DFT results

crystal  space group  case  method  remark  ΔH_f [eV/atom]  experiment
MoPd₂  Cmcm  -  r2SCAN+SOC  doubtful: it includes the strain energy of another functional's geometry  -0.08  -
Cd4ZnSe3S2  C2  -  GGA-PBEsol  -  -0.61  -
Ir₃Pt  P4/mmm  -  PET-MAD-S 1.6 (machine-learned potential)  -  0.04  -
Hf₂ZrS₂Se₄  C2/m  2D form, 1 layer  rVV10  -  -1.33  -
Nb₁₂Al₅SiC₆  P6̄2m  -  MS0  -  -0.52  -
CdSiP2  I-42d  -  WC  doubtful: it includes the strain energy of another functional's geometry  -0.20  formation enthalpy = -108.8 kJ/mol
NaAgBi₂W₄O₁₆  Cm  -  HSE  -  -1.86  -
Sn6SiO8  F-43m  -  r²SCAN  -  -1.67  -
Zr₂N₂O  C2/m  -  GGA-PBEsol  -  -2.24  -
Sr₄CuPd₃  Pm  -  DFT-LDA  doubtful: it includes the strain energy of another functional's geometry  -0.40  -
Sc₃Ir₂Ni  P4/mmm  -  GGA-PBEsol  -  -0.85  -
Fe₂CoB₂  P4/mbm  -  r²SCAN  doubtful  -0.24  -
Cd₂Si₂AsP₃  C2  -  HSE  doubtful: it includes the strain energy of another functional's geometry  -0.26  -
K₆InTe₄Cl  P6₃mc  -  GGA-PBEsol  -  -1.11  -
Y₂ScN₃  Immm  -  r2SCAN+SOC  -  -1.99  -
CsNa2CuS2  I4/mmm  -  GGA-PBEsol  -  -0.90  -